First-principles data

Task: estimate the r2SCAN meta-GGA result for interstitial B in Ta$_2$N (P$\bar{3}$1m) (alternative low-energy B site with 6 Ta + 1 N neighbours, host N atoms pushed off their lattice sites, 2.09 Å from the closest ideal Ta site).
Answer: d$_{min}$(B-Ta) 2.16 Å, d$_{min}$(B-N) 2.68 Å and distance from B to the nearest N vacancy 2.4 Å